Formula, Space group, System, Method, Remark, Result
Si, Fd3̄m, "arsenic replacing silicon at the Shockley partial of 90° character, Burgers vector 1/6⟨112⟩, line along ⟨110⟩, glide plane (111), core structure: glide set, with the single-period reconstruction, one defect per 15.4 Å of line", r2SCAN, this method missed its lab check, binding energy to the dislocation (positive = attractive) at a Fermi level 0.08 eV above the VBM 0.15 eV; binding energy to the dislocation (positive = attractive) at a Fermi level 0.59 eV above the VBM 0.39 eV
C1 Si1, P6₃mc, "W_Si at the C-core 90° Shockley partial in the basal plane, 4H polytype, Burgers vector 1/3⟨1-100⟩, line along ⟨11-20⟩, glide plane (0001), core structure: glide set, with the single-period reconstruction, one defect per 12.3 Å of line", dielectric-dependent r²SCAN hybrid on r²SCAN geometries, "the same calculation in r2SCAN missed its lab check in Si; the clean core has a lower form, which was corrected for", "dislocation binding energy with the Fermi level at the middle of the band gap, positive if attractive, defect charge +1 in the bulk and 0 at the dislocation core 2.64 eV"
Nb, Im3̄m, "hafnium replacing niobium at the pure screw (1/2)⟨111⟩ dislocation, Burgers vector 1/2⟨111⟩, line along ⟨111⟩, one defect per 8.5 Å of line", r²SCAN on PBEsol geometries, this method missed its lab check in other metals, "defect–dislocation binding energy, positive for attraction 0.14 eV"
As1 Ga1, F4̄3m, "phosphorus on the gallium sublattice at the Ga-core 30° Shockley partial dislocation, Burgers vector 1/6⟨112⟩, line along ⟨110⟩, glide plane (111), core structure: glide set, with its core atoms paired along the line, one defect per 16.0 Å of line", r2SCAN, "this method missed its lab check in Si; includes the potential of a charged line, which depends on the cell", binding energy to the dislocation (positive = attractive) at a Fermi level 0.18 eV above the VBM 1.63 eV; binding energy to the dislocation (positive = attractive) at a Fermi level 0.88 eV above the VBM 1.42 eV